Crystal, Case, Theory, Remark, Highest zone-center phonon [cm-1]
WSSe, "2D sheet, ε_biax = +1.2% in plane", GFN1-xTB (tight binding), without LO-TO splitting, 416